Crystal, Symmetry, Case, Theory, Ionized donor formation energy with the Fermi level at the conduction band minimum [eV]
Al1 Cd1 Ge1 In1 P4, I-4, Si-on-Al substitution (Si_Al), "derived from HSE06, and from the study of a defect (r2SCAN, against HSE06's band edges, with one trapped carrier's self-interaction removed)", 1.45